With PBEsol, we obtain for a Hf$_{Ta}$ center in TaCoSi in Pnma (1 in 8) a substitution energy of -0.35 eV.
With r2SCAN, we obtain for a Ta$_{Sc}$ center in Sc$_2$WRh$_9$ in P4/mmm (1 in 8) a substitution energy of -0.12 eV.
With r2SCAN+rVV10, we obtain for a Cu$_{Fe}$ center in MnFe$_2$Ni$_2$ in R$\bar{3}$m (1 in 14) (remark: doubtful: it includes the strain energy of another functional's geometry) a substitution energy of 0.03 eV.
With r2SCAN+rVV10, we obtain for Bi substituting for Te (site 4 of 4) in Ge4Sb2Te7 in R-3m (1 in 28) a substitution energy of 0.94 eV.